Crystal & Symmetry & Theory & Remark & Mixing enthalpy with respect to P-3m1 Ba2MnSnO6 and P-3m1 Sr2MnSnO6 [meV/atom] \\
\hline
BaSrMnSnO6 & P3m1, No. 156 & r²SCAN & doubtful: it includes the strain energy of another functional's geometry & 6.542 \\